Simulation summary

At the SevenNet-l3i5 (machine-learned potential) level, Fe9CoPt2 (C2/m) ((001) biaxial strain, ε = +1.5%) shows an energy relative to the unstrained structure of 4.688 meV atom⁻¹ and a mean in-plane stress (negative in compression) of 3.787 GPa.